{"compound": "FeIr10B3", "space_group": "Fm-3m", "method": "r²SCAN", "ρ [g/cm3]": 18.43, "formation energy ΔEcp relative to the most competing phases [meV atom⁻¹]": 148, "crystal binding energy relative to isolated atoms [eV per atom]": 6.77, "total DOS at the Fermi energy [per eV per atom]": 0.70}
{"compound": "Ag2SiO3", "space_group": "P212121", "method": "r2SCAN+rVV10", "ρ [g/cm3]": 6.11, "formation energy ΔEcp relative to the most competing phases [meV atom⁻¹]": 9, "crystal binding energy relative to isolated atoms [eV per atom]": 4.88, "experiment": "density = 6070 kg/m³ (orthorhombic)"}
{"compound": "BaFe2O4", "space_group": "Cmc21", "method": "r2SCAN+U", "ρ [g/cm3]": 4.77, "formation energy ΔEcp relative to the most competing phases [meV atom⁻¹]": -24, "experiment": "density = 4.806 g/cm³ (orthorhombic, X-ray density, XRD Rietveld refinement)"}
{"compound": "Nb2Pt3", "space_group": "Immm", "method": "r²SCAN", "ρ [g/cm3]": 15.95, "formation energy ΔEcp relative to the most competing phases [meV atom⁻¹]": 21, "crystal binding energy relative to isolated atoms [eV per atom]": 6.71, "total DOS at the Fermi energy [per eV per atom]": 0.56}
{"compound": "FeRh3", "space_group": "P63/mmc", "method": "r²SCAN", "ρ [g/cm3]": 11.25, "formation energy ΔEcp relative to the most competing phases [meV atom⁻¹]": 20, "total DOS at the Fermi energy [per eV per atom]": 0.70}
{"compound": "Sr3Ni2O5", "space_group": "Cmcm", "system": "no spin", "method": "r²SCAN", "ρ [g/cm3]": 5.48, "crystal binding energy relative to isolated atoms [eV per atom]": 5.13}
{"compound": "filled skutterudite LaFe4As12", "space_group": "Im-3", "method": "r²SCAN", "ρ [g/cm3]": 7.31, "formation energy ΔEcp relative to the most competing phases [meV atom⁻¹]": -19, "crystal binding energy relative to isolated atoms [eV per atom]": 3.69, "total DOS at the Fermi energy [per eV per atom]": 0.41}
{"compound": "Ti5Te8", "space_group": "C2/m", "method": "r²SCAN", "ρ [g/cm3]": 6.12, "formation energy ΔEcp relative to the most competing phases [meV atom⁻¹]": -9, "crystal binding energy relative to isolated atoms [eV per atom]": 4.05, "total DOS at the Fermi energy [per eV per atom]": 0.36}
{"compound": "CsCa(NO2)3", "space_group": "R3", "method": "r²SCAN", "ρ [g/cm3]": 3.06, "formation energy ΔEcp relative to the most competing phases [meV atom⁻¹]": 108, "crystal binding energy relative to isolated atoms [eV per atom]": 4.21}
{"compound": "Li4LaP2", "space_group": "R-3m", "method": "r²SCAN", "ρ [g/cm3]": 3.18, "formation energy ΔEcp relative to the most competing phases [meV atom⁻¹]": 10, "crystal binding energy relative to isolated atoms [eV per atom]": 3.41, "total DOS at the Fermi energy [per eV per atom]": 0.28}
{"compound": "CsAsF6", "space_group": "R-3", "method": "r²SCAN", "ρ [g/cm3]": 3.94, "formation energy ΔEcp relative to the most competing phases [meV atom⁻¹]": -290, "crystal binding energy relative to isolated atoms [eV per atom]": 3.77}
{"compound": "perovskite KMgF3", "method": "r²SCAN", "ρ [g/cm3]": 3.17, "crystal binding energy relative to isolated atoms [eV per atom]": 4.62, "experiment": "density = 3.15 g/cm³ (perovskite)"}
{"compound": "Ni3Cu", "space_group": "I4/mmm", "method": "r²SCAN", "ρ [g/cm3]": 9.29, "formation energy ΔEcp relative to the most competing phases [meV atom⁻¹]": 41, "crystal binding energy relative to isolated atoms [eV per atom]": 4.42, "total DOS at the Fermi energy [per eV per atom]": 0.84}
{"compound": "Si3As4", "space_group": "P-43m", "method": "r²SCAN", "ρ [g/cm3]": 4.22, "formation energy ΔEcp relative to the most competing phases [meV atom⁻¹]": 68, "crystal binding energy relative to isolated atoms [eV per atom]": 3.69}
{"compound": "KNa2FeO3", "space_group": "Pnma", "method": "r²SCAN", "ρ [g/cm3]": 3.07, "formation energy ΔEcp relative to the most competing phases [meV atom⁻¹]": -11, "crystal binding energy relative to isolated atoms [eV per atom]": 3.99}
{"compound": "V2Ni9Cu", "space_group": "P4/mmm", "method": "r²SCAN", "ρ [g/cm3]": 8.90, "formation energy ΔEcp relative to the most competing phases [meV atom⁻¹]": 10, "crystal binding energy relative to isolated atoms [eV per atom]": 4.73, "total DOS at the Fermi energy [per eV per atom]": 0.51}
{"compound": "AgMg2AlSe4", "space_group": "Pmn21", "method": "r2SCAN+rVV10", "ρ [g/cm3]": 4.11, "formation energy ΔEcp relative to the most competing phases [meV atom⁻¹]": 10, "crystal binding energy relative to isolated atoms [eV per atom]": 3.75}
{"compound": "SrAlH5", "space_group": "Pbcm", "method": "r²SCAN", "ρ [g/cm3]": 2.74, "formation energy ΔEcp relative to the most competing phases [meV atom⁻¹]": 8, "crystal binding energy relative to isolated atoms [eV per atom]": 2.84}
{"compound": "Y4Ni3Al", "space_group": "Pmm2", "method": "r²SCAN", "ρ [g/cm3]": 5.46, "formation energy ΔEcp relative to the most competing phases [meV atom⁻¹]": 57, "crystal binding energy relative to isolated atoms [eV per atom]": 4.62, "total DOS at the Fermi energy [per eV per atom]": 0.65}
{"compound": "Zr6Nb2O17", "space_group": "C2", "method": "r²SCAN", "ρ [g/cm3]": 6.18, "formation energy ΔEcp relative to the most competing phases [meV atom⁻¹]": 20, "crystal binding energy relative to isolated atoms [eV per atom]": 7.30}
{"compound": "Cs2Ba2O3", "space_group": "P21/c", "method": "r²SCAN", "ρ [g/cm3]": 5.02, "formation energy ΔEcp relative to the most competing phases [meV atom⁻¹]": 29, "crystal binding energy relative to isolated atoms [eV per atom]": 4.02}
{"compound": "LiPdBe4", "space_group": "F-43m", "method": "r²SCAN", "ρ [g/cm3]": 4.32, "formation energy ΔEcp relative to the most competing phases [meV atom⁻¹]": 5, "crystal binding energy relative to isolated atoms [eV per atom]": 3.76, "total DOS at the Fermi energy [per eV per atom]": 0.31}
{"compound": "Ca6ZrS8", "space_group": "Fm-3m", "method": "r²SCAN", "ρ [g/cm3]": 2.70, "formation energy ΔEcp relative to the most competing phases [meV atom⁻¹]": -6, "crystal binding energy relative to isolated atoms [eV per atom]": 5.12}
{"compound": "Ti3TaIn2N2", "space_group": "P3m1", "method": "r²SCAN", "ρ [g/cm3]": 8.35, "formation energy ΔEcp relative to the most competing phases [meV atom⁻¹]": 43, "crystal binding energy relative to isolated atoms [eV per atom]": 5.61, "total DOS at the Fermi energy [per eV per atom]": 0.52}